Computed values

clean Mo(110), surface Mo atom (bonded to 10 Mo, and to O of the adsorbate; 0.1 Å above the adsorbate-free surface's top heavy atom; one of 2 alike) beside intact adsorbed CO2, coverage 0.89 per nm²
functional: PBEsol ΔSCF on r2SCAN+rVV10 geometries
remark: at best metastable, as a reacted form is lower
molybdenum 3d5/2 electron binding energy below the Fermi level after calibration against a single experimental peak: 227.85 eV
Mo 3d5/2 binding energy shift relative to the substrate peak: -0.04 eV

O(2×2)/Ru(0001) surface with hcp-site O at 1/4 ML coverage, Mo atom (in ClMoO2; bonded to 2 O and Cl, and to O of the surface) of reacted MoO2Cl2 (split into ClMoO2 (on O and Ru) and Cl (on Ru)), coverage 0.99 per nm²
functional: PBEsol ΔSCF on r2SCAN+rVV10 geometries
remark: its lab check passed, but had no case like this; its calibration, in a metal, may not carry over; other products may be lower; less sure for a transition metal in a compound
molybdenum 3d5/2 electron binding energy below the Fermi level after calibration against a single experimental peak: 229.69 eV

OH-terminated m-HfO2(-111) (terminal OH: 2.3 nm⁻², bridging OH: 2.3 nm⁻²), Mo atom (in C5MoO5; bonded to 5 C, and to O of the surface) of the adsorbed product of the step Mo(CO)6 → Mo(CO)5* + CO, coverage 0.76 per nm²
functional: PBEsol ΔSCF on r2SCAN+rVV10 geometries
remark: its lab check passed, but had no case like this; its calibration, in a metal, may not carry over; the product may have lower forms; less sure for a transition metal in a compound
BE(Mo 3d5/2) relative to E_vac of the surface prior to adsorption (single-line experimental calibration): 233.46 eV

clean W(110), Mo atom (bonded to 2 O and 2 Cl, and to 2 W of the surface) of intact adsorbed MoO2Cl2, coverage 0.88 per nm²
functional: PBEsol ΔSCF on r2SCAN+rVV10 geometries
remark: its lab check passed, but had no case like this; partly dissociated, with a bond stretched by over 18%; its calibration, in a metal, may not carry over; at best metastable, as a reacted form is lower; less sure for a transition metal in a compound
molybdenum 3d5/2 electron binding energy below the Fermi level after calibration against a single experimental peak: 228.13 eV